Simulation summary

S1 Sn1 Te1 (C2/m, monoclinic), biaxial ε∥ = +1.6%, (100) plane
functional: rVV10
volume per atom: 30 Å^3/atom

As1 B1 Ga1 Sb1 (Pmm2, orthorhombic)
functional: PBEsol
remark: without LO-TO splitting
ω_max(Γ): 558 cm-1

In5Sb3Te3 (Pmm2)
functional: PET-MAD-S 1.6 (machine-learned potential)
frequency of the lowest Γ-point optical mode (negative values denote imaginary frequencies): 26.52 cm-1

Ag2 Cd1 Se2 Si1 Te2 (C2, monoclinic)
functional: r2SCAN
remark: doubtful
direction-averaged hole mass mh (harmonic mean): 0.896 m0

Al4 Ti1 (I4/mmm, tetragonal)
functional: PBEsol
volume per atom: 16 Å^3/atom

BaSr2CaSe4 (P2/m)
functional: HSE06
volume per atom: 31 Å^3/atom

Nb1 Pt2 Rh2 V1 Zn2 (C222, orthorhombic)
functional: SOGGA
heat of formation: -0.5 eV per atom

Ga1 Mg2 Pd3 (P-3m1, trigonal)
functional: PBEsol
remark: without LO-TO splitting
ω_max(Γ): 302 cm-1

Te2 Ti1 Zr2 (Cmcm, orthorhombic)
functional: rVV10
volume per atom: 25 Å^3/atom

Bi1 Mg2 S1 (R-3m, rhombohedral)
functional: PBEsol
electronic density of states near the Fermi level (within about 0.2 eV): 0.231 states/eV per atom
avg. Fermi velocity vF: 8.791 10⁵ m/s

Ag1 Zn2 Zr1 (F-43m, cubic)
functional: HSE06
electronic density of states near the Fermi level (within about 0.2 eV): 0.317 states/eV per atom
avg. Fermi velocity vF: 7.564 10⁵ m/s
Hill-averaged shear modulus GH: 32.48 GPa
aggregate Young's modulus Y (VRH): 88.49 GPa
elastic tensor component C11: 127.8 GPa
elastic tensor component C12: 96.66 GPa

Al1 Bi1 O3 (P4mm, tetragonal)
functional: r2SCAN+SOC
volume per atom: 12 Å^3/atom

BiSb3P4S4 (P1)
functional: HSE06+D3(BJ)
calculated band gap Eg: 1.4 eV

BaCu2InS4 (I222)
functional: PET-OMat-S (machine-learned potential)
remark: without LO-TO splitting
ω_max(Γ): 319 cm-1

silver zinc tin sulfide (I-42m, tetragonal)
functional: r2SCAN+rVV10
volume per atom: 23 Å^3/atom

Co4 Ge1 Si3 Y4 (I4mm, tetragonal)
functional: LDA
electronic density of states near the Fermi level (within about 0.4 eV): 0.859 states/eV per atom

CsLiMnTe2 (I-4m2), +1.6% biaxial strain in the (001) plane, other dimensions held
functional: GW (G0W0@r2SCAN)
remark: not the ground state
calculated band gap Eg: 2.9 eV

I4 Mg1 V1 (R-3m, rhombohedral)
functional: r2SCAN+rVV10
remark: doubtful
conduction-band effective mass: 1.54 m0

Cs2 F4 Sr1 (I4/mmm, tetragonal), biaxial ε∥ = -0.5%, (001) plane
functional: HISS+SOC
volume per atom: 24 Å^3/atom

C1 Si7 (Amm2, orthorhombic), biaxial ε∥ = -1%, (010) plane
functional: PBEsol
longest center-to-vertex distance in the Si coordination polyhedron: 2.378 angstrom
strain component in the direction normal to (010): 0.610 %

N1 O2 Sr1 V1 (Ima2, orthorhombic)
functional: HSE06
calculated minimum vertical band gap: 2.989 eV

Hf1 Zr4 (I4/m, tetragonal)
functional: r2SCAN+SOC
volume per atom: 23 Å^3/atom

Al1 Ga1 Te3 (R3c, rhombohedral)
functional: LDA
heat of formation: -0.2 eV per atom

Al5 As2 P2 Sb1 (I-4m2, tetragonal)
functional: HISS+SOC
calculated minimum vertical band gap: 1.837 eV

Co3RuGeSi3 (R3)
functional: r2SCAN+rVV10
volume per atom: 12 Å^3/atom

Al3AsSb2 (P63mc)
functional: HSE06
heat of formation: -0.4 eV per atom

dimanganese arsenide (P4/nmm, tetragonal)
functional: HSE06
remark: doubtful
heat of formation: -0.3 eV per atom

Cu1 Si2 Y3 Zn3 (P-62m, hexagonal)
functional: PBEsol
frequency of the lowest Γ-point optical mode (negative values denote imaginary frequencies): 115.0 cm-1
300 K lattice-scattering resistivity in the basal plane: 47.63 micro-ohm cm
phonon contribution to the c-axis resistivity at 300 K: 25.02 micro-ohm cm
electron-phonon coupling constant λ: 0.207
electronic mean free path ℓ at 300 K: 8.865 nm

Ca1 Pt3 Sc2 (P4/mmm, tetragonal)
functional: PET-OMat-S (machine-learned potential)
heat of formation: -1.1 eV per atom

Cd2SnO4 (Pbam), +2.4% biaxial strain in the (100) plane
functional: r2SCAN
E_strain: 10.60 meV/atom
avg. in-plane stress (+ = tension): 5.374 GPa

Li1 Pb1 Rh1 Ti1 (F-43m, cubic)
functional: PBEsol
volume per atom: 16 Å^3/atom

Si1 Sn1 (P-6m2, hexagonal), at a pressure of 2 GPa
functional: B1WC
calculated band gap Eg: 0.9 eV